HSE06 predicts that VNpHgI6 (P312) has a largest sphere-integrated Np moment magnitude of 3.23 μ_B and a largest sphere-integrated V moment magnitude of 2.66 μ_B.